DFT results

TaPt2Si3 (Pmc2_1); PET-OMat-S (machine-learned potential); arithmetic mean of the Voigt and Reuss shear moduli 78.51 GPa; modulus of elasticity (Hill average) 204.3 GPa; ν_VRH 0.301; isotropic aggregate V_P 4.863 km s⁻¹; polycrystalline transverse sound velocity 2.595 km s⁻¹; Debye temperature derived from elastic moduli 345.7 K
GaAl5P5N (Cm); PET-OMat-S (machine-learned potential); arithmetic mean of the Voigt and Reuss shear moduli 50.20 GPa; modulus of elasticity (Hill average) 126.3 GPa
hexagonal diamond (C); MACE-MPA-0 (machine-learned potential); arithmetic mean of the Voigt and Reuss shear moduli 427.4 GPa; modulus of elasticity (Hill average) 953.2 GPa; elastic constant C11 1070 GPa; elastic constant C12 177.0 GPa; elastic constant C13 1.78 GPa; elastic constant C33 1216 GPa [experiment: C (cubic, Fd-3m): shear modulus = 532.23 GPa (298 K, quasi-isotropic); C (diamond, Fd-3m): Young's modulus = 1200 GPa (natural diamond)]
GaBi (F-43m), on the lattice of GaSb; PBE+D3; arithmetic mean of the Voigt and Reuss shear moduli 22.04 GPa; modulus of elasticity (Hill average) 59.24 GPa; elastic constant C11 81.39 GPa; elastic constant C12 54.14 GPa; elastic constant C44 30.43 GPa; ν_VRH 0.344
Sn2GeSi (P3m1); PET-OMAD-S (machine-learned potential); arithmetic mean of the Voigt and Reuss shear moduli 26.67 GPa; modulus of elasticity (Hill average) 68.46 GPa; elastic constant C11 91.00 GPa; elastic constant C12 38.68 GPa; elastic constant C13 29.46 GPa; elastic constant C33 97.50 GPa
antiperovskite La3AlN; PET-MAD-S 1.6 (machine-learned potential); arithmetic mean of the Voigt and Reuss shear moduli 43.90 GPa; modulus of elasticity (Hill average) 107.5 GPa; elastic constant C11 126.4 GPa; elastic constant C12 34.21 GPa; elastic constant C44 42.49 GPa; ν_VRH 0.224
ZrSiS (P4/nmm); PET-OMat-S (machine-learned potential); arithmetic mean of the Voigt and Reuss shear moduli 91.76 GPa; modulus of elasticity (Hill average) 222.8 GPa; elastic constant C11 263.9 GPa; elastic constant C12 77.92 GPa; elastic constant C13 73.23 GPa; elastic constant C33 201.1 GPa
MoSTe (R3m); r2SCAN+rVV10; arithmetic mean of the Voigt and Reuss shear moduli 33.19 GPa; modulus of elasticity (Hill average) 81.86 GPa; elastic constant C11 174.6 GPa; elastic constant C12 43.48 GPa; elastic constant C13 16.45 GPa
SnSrTi2O6 (Amm2); MACE-MPA-0 (machine-learned potential); arithmetic mean of the Voigt and Reuss shear moduli 42.90 GPa; modulus of elasticity (Hill average) 106.8 GPa; ν_VRH 0.245; isotropic aggregate V_P 5.214 km s⁻¹; polycrystalline transverse sound velocity 3.029 km s⁻¹; Debye temperature derived from elastic moduli 413.8 K
TiBiFe2O6 (R3); PET-OMat-S (machine-learned potential) (remark: not the ground state); arithmetic mean of the Voigt and Reuss shear moduli 36.71 GPa; modulus of elasticity (Hill average) 101.2 GPa; elastic constant C11 239.1 GPa; elastic constant C12 131.0 GPa; elastic constant C13 94.98 GPa; elastic constant C33 167.0 GPa
Ca2TiCrO6 (P4/mmm); PET-OMat-S (machine-learned potential); arithmetic mean of the Voigt and Reuss shear moduli 81.97 GPa; modulus of elasticity (Hill average) 211.7 GPa; elastic constant C11 263.4 GPa; elastic constant C12 121.6 GPa; elastic constant C13 124.6 GPa; elastic constant C33 252.6 GPa
Rb4GaTaF12 (P-3m1); DFT-PBEsol; arithmetic mean of the Voigt and Reuss shear moduli 5.09 GPa; modulus of elasticity (Hill average) 13.62 GPa; elastic constant C11 39.62 GPa; elastic constant C12 13.64 GPa; elastic constant C13 6.87 GPa